formula	system	functional	remark	transition-state energy (relative to the free gas and the empty glass) [eV]	activation barrier (from the molecule's lowest state beside the bond) [eV]
amorphous SiN:H containing 20 at.% hydrogen (modeled as Si44N62H26)	reaction Si-H + HF → Si-F + H2 of one molecule with one Si-H bond, single site chosen for low TS energy, bond length: 1.48 Å, attacked Si coordination: H 1.48 Å, N 1.71 Å, N 1.76 Å, N 1.79 Å, leaving H coordination: 1 Si	r²SCAN+rVV10	barely checked against measurements; the glass is a bond-switching model; other bonds change too; probably about 0.2 eV too low, to judge by coupled cluster on molecules; the highest of 2 saddles; a higher saddle may lie on the way	0.86	1.79